DFT results

CdNiFe4O8 (space group R3m), (11-20) surface | r2SCAN+U | NH3 adsorption energy at a metal or metalloid cation site: -1.54 eV
Y2VO5 (space group C2/c, #15), (110) face | r2SCAN+U | NH3 adsorption energy at a metal or metalloid cation site: -1.17 eV
magnesium dititanate (MgTi2O5) (space group C2/c, #15), (10-1) face, on: cation | r2SCAN+U (remark: with the NH3 split) | NH3 adsorption energy at a metal or metalloid cation site: -1.92 eV
orthorhombic Ca3Mn2O7 (space group Cmc21, #36), (100) face | r2SCAN+U | NH3 adsorption energy at a metal or metalloid cation site: -0.62 eV
aluminum tantalate (AlTaO4) (space group C2/m, #12), (001) face | DFT (r2SCAN) | NH3 adsorption energy at a metal or metalloid cation site: -1.14 eV
TaVO4 (space group I41md, #109), (100) face | r2SCAN+U | NH3 adsorption energy at a metal or metalloid cation site: -1.49 eV
HgGaAlO4 (space group Imma, #74), (110) face | DFT (r2SCAN) | NH3 adsorption energy at a metal or metalloid cation site: -0.89 eV
Ca6SnO8 (space group Fm-3m, #225), (100) face | DFT (r2SCAN) | NH3 adsorption energy at a metal or metalloid cation site: -0.61 eV
Sm6NpO12 (space group R-3), (0001) surface | DFT (r2SCAN) | NH3 adsorption energy at a metal or metalloid cation site: -0.74 eV
MgNi4O8 (space group R-3m, #166), (0001) face | r2SCAN+U | NH3 adsorption energy at a metal or metalloid cation site: -1.76 eV
langasite-type STGS, (10-10) face | DFT (r2SCAN) (remark: with the NH3 split) | NH3 adsorption energy at a metal or metalloid cation site: -1.30 eV
Y6WO12 (space group R-3, #148), (0001) face | DFT (r2SCAN) | NH3 adsorption energy at a metal or metalloid cation site: -0.76 eV
AlV3O9 (space group C2/c), (100) surface, on: cation, u: V 0.5 | r2SCAN+U with 0.5 eV on V | NH3 adsorption energy at a metal or metalloid cation site: -1.73 eV
BaGa4O7 (space group C2/c), (001) surface | DFT (r2SCAN) (remark: with the NH3 split) | NH3 adsorption energy at a metal or metalloid cation site: -1.61 eV
Ba2HfO4 (space group I4/mmm, #139), (001) face | DFT (r2SCAN) | NH3 adsorption energy at a metal or metalloid cation site: -0.55 eV
Sr6Nb2O11 (space group P1, #1), (10-2) face | DFT (r2SCAN) | NH3 adsorption energy at a metal or metalloid cation site: -1.15 eV
HfVO4 (space group C2/m, #12), (010) face, on: cation | DFT (r2SCAN) | NH3 adsorption energy at a metal or metalloid cation site: -1.22 eV
orthorhombic ErVO3, (121) face | r2SCAN+U | NH3 adsorption energy at a metal or metalloid cation site: -1.39 eV
Ho2Mn2O7 pyrochlore, (110) face, on: cation | DFT (r2SCAN) | NH3 adsorption energy at a metal or metalloid cation site: -1.14 eV
BaV8O16 (space group P-1, #2), (011) face | r2SCAN+U | NH3 adsorption energy at a metal or metalloid cation site: -1.11 eV
Y2MnFeO6 (space group P21/c, #14), (001) face, on: cation | r2SCAN+U | NH3 adsorption energy at a metal or metalloid cation site: -1.16 eV
tantalum borate (TaBO4) (space group I41/amd, #141), (100) face, on: cation | DFT (r2SCAN) | NH3 adsorption energy at a metal or metalloid cation site: -1.43 eV
weberite-type Ba2U2O7, (001) face | DFT (r2SCAN) (remark: with the NH3 split) | NH3 adsorption energy at a metal or metalloid cation site: -1.78 eV
Ca3Mo2O7 (space group Cc, #9), (100) face | r2SCAN+U | NH3 adsorption energy at a metal or metalloid cation site: -0.79 eV